formula  symmetry  case  method  remark  result
Hg4CdZn4MgSe4Te6  P1, No. 1  -  GGA-PBEsol  -  energy relative to the composition-weighted average of Zn2CdHg2Se2Te3 and MgZn2Hg2Se2Te3 in their P1 forms -2.563 meV/atom
Ag4Ta3NbO12  Im-3m  -  GW (G0W0 from r²SCAN)  -  calculated VBM–CBM gap 2.84 eV
ScRuNiSi2  I-4m2  (100) surface, 11.5 Å film  HSE12s  doubtful: it includes the strain energy of another functional's geometry  surface energy σ 2.29 J/m2
Fe3B  Pnma  (010) surface, 13.0 Å film  HSE12s  -  DOS within ~0.2 eV of EF 0.223 states/eV per atom; near-EF spin polarization 1.32 %; maximum site-projected spin moment 3.174 Bohr magnetons
In2MgP2  P63/mmc, No. 194  -  GGA-PBEsol  -  C33 127.0 GPa; C44 25.06 GPa; isotropic Poisson ratio (VRH) 0.274; vL (polycrystal) 4.751 km s⁻¹; shear sound speed (polycrystalline) 2.653 km s⁻¹; Debye temperature from elastic wave velocities 311.8 K
Co2ZrMg  Fm-3m, No. 225  (110) face, 4.3 Å thin film  HSE  -  work function Φ 3.76 eV
Ca2MgAsBi  Cmc21, No. 36  -  AK13  -  calculated VBM–CBM gap 1.69 eV
SnPt3S8  -  neutral Pt-on-S antisite (site 1 of 4) in a sheet, 36-atom cell  GGA-PBEsol  doubtful  electron affinity 4.70 eV